DFT results

With r2SCAN+rVV10, we obtain for monoclinic Rb2PbCd2Se4 (space group C2/m, no. 12) a d_NN(Cd–Se) of 2.58 Å, a d_NN(Pb–Se) of 3.08 Å and a d_NN(Rb–Se) of 3.50 Å.

Calculations on monoclinic K4AcNp3O12 (space group C2/m, no. 12) with r2SCAN+U yield a d_NN(Np–O) of 1.94 Å, a d_NN(Ac–O) of 2.41 Å and a d_NN(K–O) of 2.83 Å.

Calculations on monoclinic Ca3Au3Al (space group C2/m, no. 12) with DFT-r2SCAN yield a d_NN(Au–Al) of 2.53 Å, a first-neighbor distance r(Au–Au) of 2.82 Å and a d_NN(Ca–Au) of 3.06 Å.

Calculations on monoclinic RaBeSiO4 (space group Cm, no. 8) with DFT-r2SCAN yield a d_NN(Be–O) of 1.62 Å, a d_NN(Si–O) of 1.62 Å and a d_NN(Ra–O) of 2.81 Å.

Calculations on tetragonal Ca4MgF10 (space group I4/m, no. 87) with DFT-r2SCAN yield a d_NN(Mg–F) of 2.22 Å and a d_NN(Ca–F) of 2.32 Å.

With r2SCAN+rVV10, we obtain for monoclinic BaPdZrTe3 (space group P21/m, no. 11) a d_NN(Pd–Te) of 2.67 Å, a d_NN(Zr–Te) of 2.78 Å and a d_NN(Ba–Te) of 3.43 Å.

With DFT-r2SCAN, we obtain for tetragonal NbNi2Ru (space group P4/mmm, no. 123) a d_NN(Nb–Ru) of 2.59 Å and a first-neighbor distance r(Ni–Ni) of 2.59 Å.

Calculations on RbLi2InCl6 (space group R-3) with r2SCAN+rVV10 yield a d_NN(Li–Cl) of 2.51 Å, a d_NN(In–Cl) of 2.52 Å and a d_NN(Rb–Cl) of 3.26 Å.

Calculations on cubic Pr2(CO3)3 (space group I213, no. 199) with DFT-r2SCAN yield a d_NN(C–O) of 1.28 Å and a d_NN(Pr–O) of 2.49 Å.

Calculations on Mg5AgIn (space group P4/mmm) with DFT-r2SCAN yield a d_NN(Mg–Ag) of 2.79 Å, a d_NN(Mg–In) of 3.15 Å and a first-neighbor distance r(Mg–Mg) of 3.15 Å.

With r2SCAN+rVV10, we obtain for monoclinic C8H13N2O5P (space group Pc, no. 7) a d_NN(H–O) of 1.02 Å, a d_NN(H–N) of 1.05 Å, a d_NN(C–H) of 1.09 Å, a d_NN(C–O) of 1.23 Å, a d_NN(C–N) of 1.33 Å and a d_NN(P–O) of 1.51 Å.

Calculations on tetragonal Fe6Zn2C (space group P4/mmm, no. 123) with DFT-r2SCAN yield a d_NN(Fe–C) of 1.91 Å, a first-neighbor distance r(Fe–Fe) of 2.46 Å and a d_NN(Fe–Zn) of 2.57 Å.